DFT results

[r2SCAN meta-GGA] monoclinic NiFeS₄ [#14]: stiffness matrix element C11 = 271 GPa, stiffness matrix element C12 = 31.0 GPa, stiffness matrix element C13 = 33.5 GPa, stiffness matrix element C22 = 281 GPa, stiffness matrix element C23 = 38.9 GPa, stiffness matrix element C33 = 287 GPa
[r2SCAN meta-GGA] monoclinic La₅YS₆ [#12]: stiffness matrix element C11 = 140 GPa, stiffness matrix element C12 = 48.2 GPa, stiffness matrix element C13 = 70.1 GPa, stiffness matrix element C22 = 141 GPa, stiffness matrix element C23 = 70.1 GPa, stiffness matrix element C33 = 118 GPa
[r²SCAN+U] monoclinic ZnVP₂O₇ [#14]: stiffness matrix element C44 = 52.4 GPa, stiffness matrix element C55 = 67.0 GPa, stiffness matrix element C66 = 71.3 GPa, stiffness matrix element C15 = -19.9 GPa, stiffness matrix element C25 = -26.7 GPa, stiffness matrix element C35 = 26.2 GPa
[r2SCAN meta-GGA] cubic V₆SiAs [#200]: stiffness matrix element C11 = 342 GPa, stiffness matrix element C12 = 139 GPa, stiffness matrix element C44 = 93.5 GPa
[r²SCAN+U] monoclinic Sr₂FeAuO₆ [#12]: stiffness matrix element C46 = 6.3 GPa
[r2SCAN meta-GGA] monoclinic Ti₃BiTe [#11]: stiffness matrix element C11 = 141 GPa, stiffness matrix element C12 = 54.2 GPa, stiffness matrix element C13 = 34.1 GPa, stiffness matrix element C22 = 109 GPa, stiffness matrix element C23 = 35.7 GPa, stiffness matrix element C33 = 115 GPa
[r2SCAN meta-GGA] cubic PdAg₂Bi [#216]: stiffness matrix element C11 = 101 GPa, stiffness matrix element C12 = 98.1 GPa, stiffness matrix element C44 = 36.8 GPa
[r2SCAN meta-GGA] tetragonal CuAgZn₄ [#123]: stiffness matrix element C11 = 131 GPa, stiffness matrix element C12 = 97.9 GPa, stiffness matrix element C13 = 110 GPa, stiffness matrix element C33 = 110 GPa, stiffness matrix element C44 = 78.9 GPa, stiffness matrix element C66 = 75.5 GPa
[r2SCAN meta-GGA] hexagonal Mg₄RhIrGe₂ [#187]: stiffness matrix element C11 = 225 GPa, stiffness matrix element C12 = 111 GPa, stiffness matrix element C13 = 45.7 GPa, stiffness matrix element C33 = 135 GPa, stiffness matrix element C44 = 61.3 GPa
[r²SCAN+rVV10] trigonal Ni(BrO₄)₂·6H₂O [#147]: stiffness matrix element C15 = 0.8 GPa
[r2SCAN meta-GGA] monoclinic Sr₃Mg₇Ge₄ [#12]: stiffness matrix element C46 = -5.1 GPa
[r2SCAN meta-GGA] tetragonal MoRh₃Ga₂ [#123]: stiffness matrix element C11 = 401 GPa, stiffness matrix element C12 = 119 GPa, stiffness matrix element C13 = 208 GPa, stiffness matrix element C33 = 288 GPa, stiffness matrix element C44 = 133 GPa, stiffness matrix element C66 = 97.6 GPa
[r2SCAN meta-GGA] Hf6CN [P-31c]: stiffness matrix element C11 = 250 GPa, stiffness matrix element C12 = 115 GPa, stiffness matrix element C13 = 93.1 GPa, stiffness matrix element C33 = 286 GPa, stiffness matrix element C44 = 80.1 GPa, stiffness matrix element C15 = -16.8 GPa
[r2SCAN meta-GGA] triclinic Ta₄Nb₂Mo [#2]: stiffness matrix element C45 = -2.1 GPa, stiffness matrix element C46 = 8.2 GPa, stiffness matrix element C56 = -0.2 GPa
[r2SCAN meta-GGA] Ba4Ag2In [R-3m]: stiffness matrix element C11 = 32.4 GPa, stiffness matrix element C12 = 13.8 GPa, stiffness matrix element C13 = 10.6 GPa, stiffness matrix element C33 = 34.1 GPa, stiffness matrix element C44 = 12.5 GPa, stiffness matrix element C14 = 1.8 GPa
[r2SCAN meta-GGA] Ga3AlN4 [Cm]: stiffness matrix element C44 = 115 GPa, stiffness matrix element C55 = 131 GPa, stiffness matrix element C66 = 107 GPa, stiffness matrix element C15 = 27.0 GPa, stiffness matrix element C25 = -15.9 GPa, stiffness matrix element C35 = -13.6 GPa